First-principles data

Calculations on amorphous (Al2O3)0.451(La2O3)0.319(ZnO)0.23 with DFT-r2SCAN (remark: a learned potential made the glass) yield an ε(0) of 15.894. With DFT-r2SCAN, we obtain for amorphous (Al2O3)0.67(Li2O)0.33 (remark: a learned potential made the glass) an ε(0) of 8.250. With DFT-r2SCAN, we obtain for amorphous (Ta2O5)0.667(SiO2)0.2(ZnO)0.133 (remark: a learned potential made the glass) an ε(0) of 17.185. With DFT-r2SCAN, we obtain for amorphous (HfO2)0.947(Y2O3)0.053 (remark: a learned potential made the glass) an ε(0) of 20.210. Calculations on amorphous Zr76Y24 oxide with DFT-r2SCAN (remark: a learned potential made the glass) yield an ε(0) of 21.505. With DFT-r2SCAN, we obtain for amorphous (Al2O3)0.754(HfO2)0.246 (remark: a learned potential made the glass) an ε(0) of 9.921. With DFT-r2SCAN, we obtain for amorphous (HfO2)0.689(ZrO2)0.219(Al2O3)0.093 (remark: a learned potential made the glass) an ε(0) of 18.869. With DFT-r2SCAN, we obtain for amorphous Zn69In16Mg15 oxide (remark: a learned potential made the glass) an ε(0) of 11.902. Calculations on amorphous Ga57Sn43 oxide with DFT-r2SCAN (remark: a learned potential made the glass) yield an ε(0) of 12.562. With DFT-r2SCAN, we obtain for amorphous Si32As24Se44 (at.%) (remark: a learned potential made the glass) an ε(0) of 7.882. Calculations on amorphous Hf44Al30Ta26 oxide with DFT-r2SCAN (remark: a learned potential made the glass) yield an ε(0) of 15.984. Calculations on amorphous Al84Nb16 oxide with DFT-r2SCAN (remark: a learned potential made the glass) yield an ε(0) of 11.407.